Calculated properties

HSE06-D3(BJ)//r2SCAN+rVV10 with a ωB97M-V cluster correction predicts that the reaction O-WCl4* + H2O2 → O-WCl3(OOH)* + HCl (co-reactant's ligand exchange; following O-H* + WCl5 → O-WCl4* + HCl; the grafted W is bonded to one O and one OH of the surface) on α-cristobalite SiO2(101) surface with a single-silanol density of 4.9 nm⁻² (1.63 nm² cell) (remark: r2SCAN+rVV10 missed its lab check on barriers; a lower path may exist; the saddle may be that of another motion) has an activation barrier (from the adsorbed state) of 1.24 eV, a transition-state energy (relative to the separated reactants) of 0.07 eV, a reverse barrier (from an intermediate) of 0.33 eV and an overall barrier (largest rise from any state to a later one, desorption included) of 1.24 eV.